Computed values

Formula; Method; Remark; Result
surface reaction Mo(CH2CHCH2)2* + O* ⟶ Mo(CH2CHCH2)* + CH2CH(CH2)O* on the Mo(110) slab; harmonic transition-state theory on rev-vdW-DF2; "this method missed its lab check on barriers; only an estimate, as no saddle converged"; "log10 of the forward rate constant in site⁻¹ s⁻¹ at 200 °C and unit coverages -16.5; log10 of the forward rate constant in site⁻¹ s⁻¹ at 300 °C and unit coverages -11.4; log10 of the forward rate constant in site⁻¹ s⁻¹ at 400 °C and unit coverages -7.8; 300 °C reverse rate constant per site at unit coverages, log10(k/s⁻¹) 8.8"
CH3O* dissociation to CH3* + O* at the (0001) surface of ruthenium; harmonic transition-state theory on r2SCAN+rVV10//rev-vdW-DF2; the same calculation in rev-vdW-DF2 missed its lab check on barriers; "log10 of the rate constant of the forward reaction in s⁻¹ at 200 °C -0.4; log10 of the rate constant of the forward reaction in s⁻¹ at 300 °C 2.0; log10 of the rate constant of the forward reaction in s⁻¹ at 400 °C 3.6; 300 °C reverse rate constant per site at unit coverages, log10(k/s⁻¹) -8.8"